First-principles data

Task: estimate the HSE06-D3(BJ) on r²SCAN+rVV10 geometries result for one NH3 molecule on free-standing monolayer h-BN with a ten-atom hole (two fused rings) whose 8 rim atoms each carry one H (permeation TS, relaxed defect asymmetric about the sheet plane, one side designated upper) (remark: a lower path may be missing).
Answer: theoretical band gap at Γ for a periodic sheet of 94 atoms 5.48 eV